Simulation summary

When Fe at an interstitial site in Al₃GaP₄ (P-43m) (alloy with an ordered atomic arrangement) is calculated with r2SCAN meta-GGA, the nearest-neighbor Fe-P distance (charge state +3) is 2.34 angstrom, the nearest-neighbor Fe-P distance (charge state +2) is 2.35 angstrom and the nearest-neighbor Fe-Ga distance (charge state 0) is 2.44 angstrom.